DFT results

According to r²SCAN+rVV10, Na-doped polar orthorhombic Hf0.5Zr0.5O2 (Pca2₁) with Na on 6.25% of cation sites and charge-compensating vacancies on 4.69% of O sites (stress-free, single Hf15Zr15Na2O61 special quasirandom structure, collective polarization reversal through the nonpolar tetragonal intermediate) (remark: not checked against measurements; the tetragonal structure is distorted; the reversed state isn't stable) has an energy barrier to the tetragonal phase of 5.2 meV per formula unit.